r²SCAN+D3(BJ) predicts that Ru2Ge [Pnma] has an E_f of -0.11 eV per atom.

MACE-MPA-0 (machine-learned potential) predicts that CaIrO3-type MgGeO3 has an E_f of -2.14 eV per atom. In experiments on MgGeO3 (phase not stated), the formation enthalpy is -1208.3 kJ/mol (298 K).

DFT (PBEsol) gives tetragonal Zr4CoPt [I422] an E_f of -0.52 eV per atom.

DFT (PBEsol) gives TiCrMo2C2N2 [P-3m1] (2 + 2 superlattice) an E_f of -0.50 eV per atom.

r2SCAN meta-GGA predicts that BaAg2Ge2 [I4/mmm] has an E_f of -0.36 eV per atom.

SevenNet-0 (machine-learned potential) predicts that tetragonal TaPdPtNi [P4/mmm] (2/2 SL) has an E_f of -0.53 eV per atom.

r2SCAN meta-GGA predicts that Pd5Pt5Ru2 [Pmma] (2 + 2 superlattice) has an E_f of 0.06 eV per atom.

PET-OMat-S (machine-learned potential) predicts that Ge2AsP [Aem2] (2 + 2 superlattice) has an E_f of 0.07 eV per atom.

vdW-DF predicts that rhombohedral SrNiAu2 [R3m] (remark: doubtful: it includes the strain energy of another functional's geometry) has an E_f of -0.36 eV per atom.

mBEEF gives orthorhombic Pd3CuAgSb [Pmmm] (1/1 SL) (remark: doubtful: it includes the strain energy of another functional's geometry) an E_f of -0.28 eV per atom.

PET-OMat-S (machine-learned potential) gives tetragonal TaTiIr2Rh2Zn2 [P-4m2] (2/2 SL) an E_f of -0.65 eV per atom.

HSE06 hybrid DFT gives tetragonal Y3PAs2 [I4/mmm] an E_f of -1.83 eV per atom.